Computed values

We ran r2SCAN on a Ga vacancy near the interface of Al2O3 on GaN(0001) (1.6 Å into the GaN from interface 2, the N face, (000-1), of GaN against Al2O3, at a site bonded to 4 N) (remark: one site in one model; shallow levels aren't counted; the defect moves or rebonds away from this site) and found that its lowest-energy charge state with the Fermi level at the GaN valence band edge is 3 e and its most stable defect charge when the Fermi energy is at the bottom of the GaN conduction band is -3 e.